Simulation summary

| Compound | Symmetry | Theory | Result |
|---|---|---|---|
| CsZnRhF6 | Imma | r2SCAN | E above hull 0.0 meV per atom; atomisation energy per atom 3.85 eV/atom; D_calc 4.84 g/cm^3 |
| Li2Ni3(P2O7)2 | P21/c | r2SCAN+U | heat of formation -2.3 eV/atom |
| C30H18N4O6 | P1 | r2SCAN+rVV10 | electron effective mass 6.00 mₑ |
| CaRu2GeSi | I4mm | r2SCAN | Drude plasma frequency 2.93 eV; r.m.s. Fermi speed 4.23 ×10⁵ m/s; λ × ρ0 25.0 ×10⁻¹⁶ Ω m²; minimum unscreened plasma frequency 1.98 eV; plasma frequency along the direction where it is highest 3.30 eV; ρλ product along the best axis 20.3 ×10⁻¹⁶ Ω m² |